compound  system  theory  ligand carboxyl O–Ru Wiberg bond order  Ru–oxo bond order (Wiberg)  smallest WBI between Ru and a coordinated water molecule  max Wiberg BO for Ru–aqua bonds
aqueous [RuO(C2O4)(H2O)3]  octahedral, triplet, ligand bound by 2 carboxyl O; ligand, in any protonation state: oxalate  ωB97M-V/SMD//B3LYP-D4 with no outer waters  0.44  1.63  0.18  0.28